Crystal; Case; Functional; Remark; Result
transition structure for the gas-phase insertion reaction between SiBr₄ and SiCl₂ to give SiBr₃SiBrCl₂; singlet pathway; ωB97X-D3(BJ); -; "imaginary frequency ν‡ (absolute value) 176 1/cm; Hirshfeld partial charge summed over the first reactant's atoms -0.01 e"
gas-phase TS connecting the reactants Si(OCH₃)₃(CH₂CH₂CH₃) and cyclo[OSiH₂OSiH₂OSiH₂] with the product Si(OCH₃)₂(CH₂CH₂CH₃)(OSiH₂OSiH₂OSiH₂OCH₃); "singlet path, step 2 of 2; second reactant: a molecular model of a siloxane ring of three Si; surface modeled: silica"; ωB97X-D3(BJ); -; "imaginary frequency ν‡ (absolute value) 74 1/cm; O–Si bond length (additional bond between the reactants) 2.10 Å; Mayer bond order for the additional inter-reactant O-Si bond 0.34; Hirshfeld partial charge summed over the first reactant's atoms 0.19 e"
the transition state of the gas-phase silylation CuCl + Si2H6 → Cu(SiH3) + SiH3Cl; singlet path; ωB97X-D3(BJ); -; "imaginary frequency ν‡ (absolute value) 201 1/cm; Cu–Si bond length (additional bond between the reactants) 2.35 Å; Mayer bond order for the additional inter-reactant Cu-Si bond 0.52; Hirshfeld partial charge summed over the first reactant's atoms 0.11 e"
transition state of the gas-phase silylation Ir(acac)(CO)2 + SiHCl3 → Ir(SiCl3)(CO)2 + Hacac; "singlet path, step 2 of 2; Hacac: acetylacetone (enol), acac: acetylacetonate"; ωB97X-D3(BJ); -; "imaginary frequency ν‡ (absolute value) 162 1/cm; Ir–H bond length (additional bond between the reactants) 1.53 Å; Mayer bond order for the additional inter-reactant Ir-H bond 0.87; Hirshfeld partial charge summed over the first reactant's atoms 0.09 e"
gas-phase TS for protolytic formation of WCl₄I from WCl₅ and HI with release of HCl; on the doublet potential energy surface; ωB97X-D3(BJ); -; "imaginary frequency ν‡ (absolute value) 613 1/cm; Hirshfeld partial charge summed over the first reactant's atoms -0.08 e; α minus β electron population on the first reactant's atoms 0.98"
first-order saddle point on the gas-phase ligand-exchange pathway from BCl₃ + AlI₃ to BCl₂I + AlClI₂; step 2 of the 2-step path with 2S+1 = 1; ωB97X-D3(BJ); -; "imaginary frequency ν‡ (absolute value) 160 1/cm; Hirshfeld partial charge summed over the first reactant's atoms -0.09 e"
transition state for the abstraction channel leading to SnCl + SiH₃Cl in the gas-phase reaction of SnCl₂ with SiH₃; on the doublet potential energy surface; ωB97X-D3(BJ); -; "imaginary frequency ν‡ (absolute value) 199 1/cm; Sn–Si bond length (additional bond between the reactants) 2.81 Å; Mayer bond order for the additional inter-reactant Sn-Si bond 0.55; Hirshfeld partial charge summed over the first reactant's atoms -0.04 e; α minus β electron population on the first reactant's atoms 0.66"
gas-phase TS for protolytic formation of MoOCl₂I from MoOCl₃ and HI with release of HCl; on the doublet potential energy surface; ωB97X-D3(BJ); -; "imaginary frequency ν‡ (absolute value) 642 1/cm; Hirshfeld partial charge summed over the first reactant's atoms -0.14 e; α minus β electron population on the first reactant's atoms 0.98"
the transition state of the gas-phase reaction MoOF4 + Si(OH)(OSiH3)3 → Mo(OSi(OSiH3)3)(OH)F4; "singlet path; second reactant: a molecular model of a lone silanol; surface modeled: silica"; ωB97X-V; -; "imaginary frequency ν‡ (absolute value) 1334 1/cm; Hirshfeld partial charge summed over the first reactant's atoms 0.05 e"
saddle point for HfI₄ + SiF(OH)(OSiH₃)₂ → Hf(OSiF(OSiH₃)₂)I3 + HI on the gas-phase potential energy surface; "singlet path; second reactant: a molecular model of a silanol beside a fluoride; surface modeled: silica"; ωB97X-D3(BJ); another of the model's groups binds in the highest saddle, which may lie too low; "imaginary frequency ν‡ (absolute value) 758 1/cm; Hf–O bond length (additional bond between the reactants) 2.35 Å; Mayer bond order for the additional inter-reactant Hf-O bond 0.28; Hirshfeld partial charge summed over the first reactant's atoms 0.07 e"
transition state of the gas-phase protolysis MoH2Cp2 + N2H4 → MoH2(NH2NH)Cp + CpH; singlet pathway; ωB97X-D3(BJ); -; "imaginary frequency ν‡ (absolute value) 1291 1/cm; Hirshfeld partial charge summed over the first reactant's atoms -0.19 e"
gas-phase TS for protolytic formation of W(NH₂NH)F₅ from WF₆ and N₂H₄ with release of HF; singlet pathway; ωB97X-D3(BJ); -; "imaginary frequency ν‡ (absolute value) 169 1/cm; Hirshfeld partial charge summed over the first reactant's atoms -0.13 e"